Computed values

PW91 run on AlScN2 in Pmmn, at the lattice parameters of ScTiN2 finished: computed Eg^dir = 0.882 eV
PET-OMat-S (machine-learned potential) run on GaInNSb in R3m (remark: doubtful: it includes the strain energy of another functional's geometry) finished: formation energy from the elements = -0.03 eV/atom
MACE-MPA-0 (machine-learned potential) run on YInSiGeO7 in P1 finished: isotropic shear modulus μ (Hill approximation) = 50.97 GPa, VRH-averaged elastic modulus E = 134.8 GPa
LDA run on SnGe in P6_3mc finished: volume = 27.7 Å³ per atom
HSE run on manganese chloride in C2/m, under biaxial strain of -2.4% in the (001) plane finished: highest spin moment of any atom = 4.486 Bohr magnetons
GGA-PBE run on Ga4InAlN6 in Cm, sheared by +2.25% between the [100] and [010] axes finished: harmonic average of the effective mass of holes over crystal directions = 0.440 m_e, energy relative to the unstrained structure = 1.837 meV/atom, shear stress τ = 2.150 GPa
MACE-MPA-0 (machine-learned potential) run on cubic perovskite potassium niobium oxide finished: E − E(Amm2) = 12.54 meV/atom
MACE-MPA-0 (machine-learned potential) run on Co2Fe4Mn in Fmm2, under biaxial strain of +0.8% in the (001) plane finished: volume = 11.7 Å³ per atom
GGA-PBE run on GaMn in Pm-3m, at the lattice parameters of MnNi finished: magnetic moment = 0.00 Bohr magnetons per atom
SCAN run on PbSnBr4 in P2/m, sheared by +1.8% between the [010] and [001] axes finished: computed electronic band gap = 2.28 eV
PBE0@PBE run on In2SeS, ultrathin sheet (remark: doubtful) finished: E_vac − E_CBM = 3.74 eV
LDA run on SnSiS2Se2, sheet, +1.5% biaxial strain in its plane (remark: doubtful) finished: E_vac − E_CBM = 6.10 eV